Formula & Symmetry & Method & Mean electron mass [m_e] \\
\hline
Ca2PN3 & Cmce & optPBE-vdW & 0.62 \\
Hf1 N2 Pb1 & P4/nmm & HLE17 & 0.28 \\